Computed values

HSE predicts that the Al_Hf–N_O center in orthorhombic HfO₂ [#29] (charge +1, spin 1/2, on the O site with 3 Hf at a mean 2.10 Å, about C1 symmetry, nucleus: Hf with 7 O at 2.09 to 2.29 Å, 3.12 Å from the atom with the most spin) (remark: the electron may be partly the host's own; the isotropic part lacks core polarization) has a principal component of A(¹⁷⁷Hf) with the smallest absolute value of 21.4 MHz, a hafnium-177 hyperfine interaction tensor eigenvalue with the middle absolute value of 21.5 MHz and a ¹⁷⁷Hf A-tensor eigenvalue of largest magnitude of 27.8 MHz.